RPBE//rev-vdW-DF2 gives CH$_{3}$OH* dissociation into CH$_{3}$O* + H* on the Rh(111) surface at an acac coverage of 1.3 nm⁻² (1.57 nm² cell, acac: acetylacetonate) (remark: the clean surface's cell may differ in width) a change in apparent activation energy relative to the clean surface, both measured from the gas phase of 0.01 eV. HSE06 predicts that a Fe substitutional on Ga complexed with an Al substitutional on Ga in monoclinic Ga$_{2}$O$_{3}$ (charge +1, spin 2, on the Ga site with 6 O at a mean 2.00 Å and the Ga site with 6 O at a mean 2.00 Å, about C1 symmetry, nucleus: O with 1 Fe at 1.86 Å, 1 Ga at 1.90 Å and 1 Al at 1.99 Å, 1.86 Å from the atom with the most spin) (remark: the ground state is unsure; the sign means little, as η is near 1) has an e²qQ/h for ¹⁷O of 5.78 MHz and an electric field gradient asymmetry parameter of 0.92. r2SCAN on HSE06 geometries predicts that Be on Al's site next to Be on Al's site in wurtzite AlN in P63mc (charge -1, spin 1/2, about Cs symmetry, nucleus: N with 1 Be at 1.84 Å and 3 Al at 1.86 Å, 2.75 Å from the atom with the most spin) has a ¹⁴N quadrupole coupling constant e²qQ/h of 0.52 MHz and a net unpaired spin inside the atomic Voronoi polyhedron of 0.077 electrons. r2SCAN-D4/SMD//B3LYP-D4 predicts that the aqueous oxidation of the Si-Si bond of SiH-Si at a corner of a ten-atom cage cut from silicon and capped with H, as on a (111) face (a cluster model of silicon) by H2O2 with F⁻ (3 additional explicit water molecules, 1 M preassociated etchant, stepwise oxidation) (remark: this method missed its lab check; the change with temperature is unreliable) has a log10 of the Eyring rate constant per bond (s⁻¹) at 80 °C and 1 M preassociated etchant of 0.5. rev-vdW-DF2 predicts that the band of the Si-O stretch of OH bonded to Si (mixed with the motion of the slab's own bonds; 2 modes per cell) at the reacting site after the step O-MoCl4* + SiH4 → O-MoHCl3* + SiH3Cl (earlier: MoCl5 binds at O-H and loses Cl as HCl) on low-cristobalite SiO$_{2}$(101) (single-silanol coverage: 4.9 nm⁻²) (cell area 1.6 nm²) (remark: such values missed their lab check in r2SCAN+rVV10; the product may have lower forms) has an intensity-weighted mean harmonic frequency of 931 cm^-1. r²SCAN gives the 24 In atoms in amorphous indium gallium oxide with an atomic In:Ga ratio of 1:2 (defect-free, melt-quenched sample 4) (remark: not checked against measurements; a learned potential made the glass) an initial-state In 1s core-level shift (CLS) from the mean binding energy of all In sites, averaged over the 10 with 5 O nearest neighbours of 0.05 eV and an initial-state In 1s core-level shift (CLS) from the mean binding energy of all In sites, averaged over the 13 with 6 O nearest neighbours of -0.07 eV. HSE06 on r2SCAN geometries predicts that an In atom (bonded to 6 O at 2.16 to 2.36 Å) in amorphous mixed oxide of indium, gallium and zinc in the atomic proportions 2:1:1 (defect-free, melt-quenched sample 8) (remark: such values missed their lab check, which had only other elements; a learned potential made the glass) has a C_Q (e²qQ/h) of ¹¹⁵In of -178 MHz. harmonic transition-state theory on RPBE//rev-vdW-DF2 predicts that the reaction cod* → cyclo[CCH2CH2CHCHCH2CH2CH]* + H* on Al/Cu-terminated θ-CuAl2(101) (cod: 1,5-cyclooctadiene) (remark: the reactant is unbound in this method, so this means little) has a log10 k$_{f}$(200 °C) in s⁻¹ of -0.9, a log10 k$_{f}$(300 °C) in s⁻¹ of 1.3 and a log10 k$_{f}$(400 °C) in s⁻¹ of 2.8. HSE06 on r2SCAN geometries predicts that a Zn atom (bonded to 4 O at 1.93 to 2.06 Å) in amorphous indium zinc oxide with an atomic In:Zn ratio of 1:3 (defect-free, melt-quenched sample 5) (remark: such values missed their lab check; a learned potential made the glass) has a C_Q(⁶⁷Zn) of 29.6 MHz. r2SCAN+rVV10 gives the reaction Sn-O + H2O → Sn-OH + H-O of one molecule with one Sn-O bond in SnO$_{2}$ with an amorphous structure (for one representative 2.22 Å Sn–O bond, attacked Sn coordinated by 7 O, leaving O by 3 Sn, at 113° and 139° to the breaking bond) (remark: barely checked against measurements; a learned potential made the glass; other bonds change too; probably about 0.2 eV too low, to judge by coupled cluster on molecules; the search is unsure in glasses with a metal; the attacked bond doesn't fully break) a reaction barrier measured from the molecule's most stable state beside the bond of 1.36 eV. transition-state theory with Eckart tunneling on PBE0-D3(BJ)//ωB97X-D3(BJ) predicts that the gas-phase protolysis SiH2I2 + HN(CH3)2 → SiHI2N(CH3)2 + H2 (remark: the same calculation in ωB97M-V missed its lab check on rates) has a log10 rate constant (cm3 molecule-1 s-1, 100 °C, high-P limit) of -28.2, a log10 rate constant (cm3 molecule-1 s-1, 200 °C, high-P limit) of -25.6, a log10 rate constant (cm3 molecule-1 s-1, 300 °C, high-P limit) of -23.8 and a log10 rate constant (cm3 molecule-1 s-1, 400 °C, high-P limit) of -22.4. r²SCAN predicts that an O atom (bonded to 3 Ga; 3.87 Å from the defect) at an O vacancy (charge +2; the missing O was bonded to 4 Ga; nearest metals Ga at 2.0 Å, Ga at 2.1 Å, Ga at 2.3 Å, Ga at 2.4 Å and Ga at 3.6 Å) in amorphous Ga-Zn oxide (Ga:Zn = 5:1) (remark: such values missed their lab check; a learned potential made the glass) has a NQCC C_Q for ¹⁷O of 5.78 MHz and a quadrupolar asymmetry parameter η$_{Q}$ of 0.75.